Computed values

According to B3LYP-D4/C-PCM with no outer waters, CoF₃(OH)²⁻ (aq) (tetrahedral, quartet) has a smallest bond length between Co and F of 1.957 Å, a longest Co–F bond length of 1.967 Å and a length of the Co–O(H) bond of 1.961 Å.